At the r2SCAN+U level, MgMnP4O12 [C2/c, no. 15] (at T = 600 K) shows an ω at 50% κph accumulation (100 nm grains) of 98 cm-1 and an ω at 90% κph accumulation (100 nm grains) of 1040 cm-1.
According to r2SCAN meta-GGA, KBePO4 [Pna21, no. 33] (at T = 300 K) has an ω at 50% κph accumulation (100 nm grains) of 109 cm-1.
According to r2SCAN meta-GGA, alpha-Na3PO4 [P-421c, no. 114] (at T = 300 K) has an ω at 50% κph accumulation (100 nm grains) of 73 cm-1 and an ω at 90% κph accumulation (100 nm grains) of 253 cm-1.
At the r2SCAN+U level, Fe2(SO4)3 [R-3, no. 148] (at T = 300 K) shows an ω at 90% κph accumulation (100 nm grains) of 243 cm-1.
At the r2SCAN+U level, Fe2SiO4 [R-3] (at 600 K) shows an ω at 50% κph accumulation (100 nm grains) of 113 cm-1 and an ω at 90% κph accumulation (100 nm grains) of 306 cm-1.
At the r2SCAN meta-GGA level, anhydrite (CaSO4) (at T = 300 K) shows an ω at 50% κph accumulation (100 nm grains) of 101 cm-1 and an ω at 90% κph accumulation (100 nm grains) of 199 cm-1.
At the r2SCAN meta-GGA level, Rb2MoO3(SeO3) [Pnma, no. 62] (at T = 300 K) shows an ω at 50% κph accumulation (100 nm grains) of 69 cm-1.